DFT results

HSE06 on r2SCAN geometries gives an In atom (bonded to 6 O at 2.10 to 2.47 Å) in In-Ga-Zn oxide (amorphous, 2:1:1 metal atomic ratio) (quenched, defect-free, sample ID 7) (remark: such values missed their lab check, which had only other elements; a learned potential made the glass) a ¹¹⁵In quadrupole coupling C_Q (eQV_zz/h) of 281 MHz. DFT-r2SCAN gives an N vacancy with added 2 H near the interface of SiO2 on GaN(1-100) (0.5 Å from interface 1 on the GaN side) (remark: one site in one model; the defect moves or rebonds away from this site; this method missed its lab check) a Si–H bond length in charge state +1 of 1.434 Å, a harmonic wavenumber of the Si-H stretching vibration for charge state +1 of 2545 1/cm, a Si-H stretching-mode wavenumber including anharmonicity, charge state +1 of 2500 1/cm, a harmonic ν̃(Si–D) for defect charge +1 of 1831 1/cm and an anharmonic Si-D LVM wavenumber, q = +1 of 1808 1/cm. harmonic transition-state theory on r2SCAN+rVV10//rev-vdW-DF2 gives the loss of one H atom from adsorbed BH2F to the W(110) surface, leaving BHF* and H* (remark: the same calculation in rev-vdW-DF2 missed its lab check on barriers) a base-10 logarithm of the forward reaction rate constant in s⁻¹ at 200 °C of 13.0, a base-10 logarithm of the forward reaction rate constant in s⁻¹ at 300 °C of 13.1, a base-10 logarithm of the forward reaction rate constant in s⁻¹ at 400 °C of 13.1, a log10 of the reverse rate coefficient in s⁻¹ per surface site at 300 °C, for unit coverages of the reacting species of 7.8 and a log₁₀ of the surface reaction probability per collision from the gas phase at 300 °C of 0.0. r2SCAN-D4//PBE0-D3(BJ) predicts that the gas-phase reaction SiH3(NEt2) + HF → SiH2F(NEt2) + H2 (remark: not checked against measurements; the barrier from the reactants' complex may be much higher) has an enthalpy of activation at 298 K (one step, relative to separated reactants) of 75.6 kJ mol⁻¹. transition-state theory on optB88-vdW//r2SCAN+rVV10 (no better than guessing on published processes) predicts that the initial uptake of (2,4-dimethylpentadienyl)(ethylcyclopentadienyl)ruthenium after the inhibitor aniline (100 Pa; a layer with a one-molecule gap in each cell wherever it stays) on clean TiN(100) versus NH2/NH-terminated amorphous Si3N4 (4.3 and 4.3 nm⁻², respectively) (precursor pressure of 10 Pa) (remark: r2SCAN+rVV10 missed its lab check on sticking probabilities; first steps on ideal surfaces, not a film's selectivity; one patch of a glass that a learned potential made; the slab has a lower form; this approach missed its lab check on selectivity; uptake on Si3N4 may be too low; uptake on TiN(100) is rough) has a log₁₀(r(TiN(100))/r(Si3N4)), T = 250 °C of -25.5 and a log₁₀(r(TiN(100))/r(Si3N4)), T = 350 °C of -22.4. r2SCAN ΔSCF on r2SCAN+rVV10 geometries predicts that a Zr atom (in C9H17N2O3Zr; bonded to 2 N and 3 C, and to 2 O of the surface) of the adsorbed product of the step O-Zr(C5H5)(NMe2)2* + O3 → O-Zr(NMe2)2(C5H5O3)* (earlier: ZrCp(NMe2)3 binds at O-H and loses NMe2 as HNMe2) on hydroxylated monoclinic ZrO2(-111), with 4.5 bridging OH per nm² (coverage 0.75 per nm²) (remark: not checked against measurements; the product may have lower forms; less sure for a transition metal in a compound) has a core-level Zr 3d5/2 binding-energy shift (relative to Zr bonded to 3 N and 5 C in gaseous ZrCp(NMe2)3) of -0.14 eV, an initial-state part of the Zr 3d5/2 shift (relative to Zr bonded to 3 N and 5 C in gaseous ZrCp(NMe2)3) of 0.81 eV and a final-state (screening) part of the Zr 3d5/2 shift (relative to Zr bonded to 3 N and 5 C in gaseous ZrCp(NMe2)3) of -0.95 eV. ωB97M(2)//PBE0-D3(BJ) predicts that the gas-phase reaction V(iPr)4 → V(iPr)3 + iPr has a bond strength as the dissociation enthalpy at T = 298 K of 206.2 kJ mol⁻¹. DFT-r2SCAN predicts that a Zn atom (bonded to 4 O; 2.82 Å from the defect) at interstitial H (charge -1; as H on metal; nearest metals Ga at 1.6 Å, In at 2.7 Å, Zn at 2.8 Å, In at 3.1 Å and Ga at 3.5 Å) in amorphous In-Ga-Zn oxide (In:Ga:Zn = 2:2:1) (remark: such values missed their lab check; a learned potential made the glass; usually not the lowest form at this charge; includes a lasting rearrangement of the glass) has a ⁶⁷Zn NQCC (C_Q) of 16.3 MHz and a η (EFG) of 0.77. DD-RSH-CAM gives a C substitutional on Se in hexagonal CdSe a spectral width of the emission at T = 300 K (h⁺ capture, initial q = -1) of 0.39 eV. DFT-r2SCAN predicts that a Zn atom (neighbours O at 1.97, 1.98 and 2.17 Å; H at 1.53 Å; nearest metal Zn at 2.83 Å; 1.53 Å from the defect) at interstitial H (charge -1; as H on metal; nearest metals Zn at 1.5 Å, In at 2.0 Å, In at 3.3 Å, Zn at 3.6 Å and In at 3.7 Å) in In-Ga-Zn oxide (amorphous, 1:1:2 metal atomic ratio) (remark: not checked against measurements; a learned potential made the glass; usually not the lowest form at this charge; includes a lasting rearrangement of the glass; without the cell's charged background, about 0.2 eV higher per unit of positive charge; with the core hole its sign may differ) has a Zn 1s binding energy shift in the initial-state approximation, relative to the Zn mean in the pristine film of 0.81 eV and an initial-state Zn 1s core-level binding energy shift relative to the same atom in the defect-free structure of 0.24 eV. TASK on r2SCAN geometries predicts that Si3Ge in the P-4m2 structure with 2.08% substitution of Si by As (7.5×10²⁰ cm⁻³) (ordered alloy, periodic array of neutral dopants, site beside 2 Si and 2 Ge, at the undoped r2SCAN lattice, site symmetry mm2, no spin-orbit coupling) (remark: the same calculation in HSE06 missed its lab check; another form is close in energy, and other methods may prefer it) has a m*_opt ∥ c (undoped host, rigid bands, same n) of 0.404 m₀ and an optical effective mass for E ⊥ c (pure host, rigid bands, equal electron count) of 0.450 m₀. r2SCAN with HSE06 band edges + a polaron self-interaction correction predicts that Hf on Al's site in zinc-blende AlAs (F-43m) (remark: spin-orbit coupling matters here, and is left out; less sure for a partly filled d or f shell; this method missed its lab check) has an ε(0/+) − Ev of 1.66 eV and an Ec − ε(0/+) of 0.43 eV. LDA on r2SCAN+rVV10 geometries gives an unsupported (001) thin film of β-phase (C2/m) Ga2O3 with a thickness of 6 cation layers (4 H2O adsorbed per side per 37 Å², (2×1) surface unit cell, indices of the 12.2 × 3.0 × 5.8 Å bulk cell) (remark: the same calculation in r2SCAN+rVV10 missed its lab check) a surface energy per unit area (mean of both faces, relative to the crystal and free H2O at 0 K) of -1.32 J/m^2 and an E_ads per H2O on the clean slab (negative if exothermic) of -1.753 eV. DFT-HSE06 gives zinc-blende GeSi (assuming an ordered atomic arrangement) a silicon–germanium distance for the 4 closest germanium neighbors of 2.40 Å and a Si–Ge stretching force constant for the 4 nearest Ge neighbors of 7.7 eV/Å². transition-state theory on optB88-vdW//r2SCAN+rVV10 gives the reaction C3H9OSi* + H* → C3H10OSi at a full inhibitor layer of (dimethylamino)trimethylsilane (bound by SiMe3(NMe2) + H* → SiC3H9* + C2H7N; 2.5 per nm²) on amorphous Si2N2O (1.7 NH2/nm², 3.4 OH/nm², 3.4 NH/nm²) (lateral cell area: 1.18 nm²) (remark: r2SCAN+rVV10 missed its lab check on layers' densities and losses; an upper limit; from a constrained structure, not a true saddle; its edge-sharing tetrahedra may be unusually reactive; one patch of a glass that a learned potential made; the loss may only thin the layer; the slab has a lower form; with estimated vibrations) a log10 of net reaction events per site per second at 150 °C, disregarding competing reactions of -28.4, a log10 of net reaction events per site per second at 250 °C, disregarding competing reactions of -20.4, a log10 of net reaction events per site per second at 350 °C, disregarding competing reactions of -15.0 and a log10 of net reaction events per site per second at 450 °C, disregarding competing reactions of -11.0. HSE06+rVV10 on r2SCAN+rVV10 geometries predicts that single Cu atom on free-standing monolayer 1H-MoSe2 with a V_MoSe3 vacancy complex (one Mo and three neighbouring Se, cut from the upper face) (remark: the same calculation in r2SCAN+rVV10 missed its lab check) has a binding energy at the most stable site, relative to the free atom (positive = bound) of 3.61 eV, an ETS (through-sheet penetration, free atom = 0) of -3.60 eV, a ΔE_min (ref. adatom on pristine sheet) of -2.35 eV and a transition-state energy for passing through the sheet, relative to an adatom on the pristine sheet of -2.34 eV.